With r²SCAN, we obtain for the (100) surface of AgBi5Nb4O18 [Pmc21] (remark: may be polar) a specific surface energy of 1.4 J/m^2.
With r2SCAN+rVV10, we obtain for the (100) face of CuAsTe [Pnma] a specific surface energy of 0.5 J/m^2.
Calculations on the (131) face of Hf$_{5}$NbC$_{6}$ [C2/m] with r²SCAN yield a specific surface energy of 1.8 J/m^2.
Calculations on the (112) face of TaNi$_{2}$Ir [I4/mmm] (non-spin-polarized) with r²SCAN yield a specific surface energy of 2.4 J/m^2.
Calculations on the (113) face of MgZnS$_{2}$ [P$\bar{4}$m2] with r²SCAN yield a specific surface energy of 0.8 J/m^2.
Calculations on the (0001) face of nickel(II) nitrate [P$\bar{3}$] with r2SCAN+U+rVV10 yield a specific surface energy of 0.2 J/m^2.
With r²SCAN, we obtain for the (221) face of lithium orthotitanate [Cmcm] a specific surface energy of 0.8 J/m^2.
With r²SCAN, we obtain for the (110) face of BiAlO$_{3}$ [Pmc2$_{1}$] a specific surface energy of 0.9 J/m^2.
With r2SCAN+rVV10, we obtain for the (001) surface of Y2Ge2SCl [P4/nmm] a specific surface energy of 0.3 J/m^2.
With r2SCAN+U, we obtain for the (100) face of cubic tricobalt tetroxide a specific surface energy of 2.7 J/m^2.
With r²SCAN, we obtain for the (110) surface of TiNiSb [F-43m] a specific surface energy of 1.1 J/m^2.
Calculations on the (010) face of Pb$_{3}$SnTe$_{4}$ [Pmm2] with r2SCAN+rVV10 yield a specific surface energy of 0.3 J/m^2.
Calculations on the (105) surface of Sc5AsS4 [Immm] with r2SCAN+rVV10 yield a specific surface energy of 0.8 J/m^2.
With r²SCAN, we obtain for the (001) surface of Nb24As17S10 [Cm] a specific surface energy of 0.2 J/m^2.
With r2SCAN+rVV10, we obtain for the (110) face of InGaAs$_{2}$ [Pna2$_{1}$] a specific surface energy of 0.7 J/m^2.
Calculations on the (102) face of Fe$_{2}$MnSi [P4$_{2}$/mmc] with r²SCAN yield a specific surface energy of 1.7 J/m^2.
Calculations on the (101) face of Sr$_{2}$CaAlO$_{4}$F [Ima2] with r²SCAN (remark: may be polar) yield a specific surface energy of 1.6 J/m^2.
Calculations on the (10$\bar{1}$4) face of Ba$_{2}$YBiO$_{6}$ [R$\bar{3}$] with r²SCAN yield a specific surface energy of 1.1 J/m^2.
Calculations on the (101) face of TiTa$_{2}$Co$_{2}$CuInSn$_{2}$ [Imm2] (non-spin-polarized) with r²SCAN (remark: may be polar) yield a specific surface energy of 2.0 J/m^2.
Calculations on the (001) face of Ti$_{8}$Al$_{2}$Pb$_{3}$N$_{4}$ [Pm] with r²SCAN yield a specific surface energy of 0.0 J/m^2.
With r²SCAN, we obtain for the (10$\bar{1}$2) face of hexagonal dicobalt germanide (remark: perhaps lowered by a distortion) a specific surface energy of 1.3 J/m^2.
With r²SCAN, we obtain for the (110) surface of LiAl2VN4 [I-42m] a specific surface energy of 1.7 J/m^2.
Calculations on the (111) surface of LiMg4RhF12 [Cmm2] with r²SCAN (remark: may be polar) yield a specific surface energy of 0.9 J/m^2.
Calculations on the (10$\bar{1}$4) face of BaSrO$_{2}$ [R$\bar{3}$m] with r2SCAN+rVV10 yield a specific surface energy of 0.6 J/m^2.